Within GW (G0W0@PBEsol), SnSiC2 [R3m] is found to have a calculated energy band gap of 1.61 eV.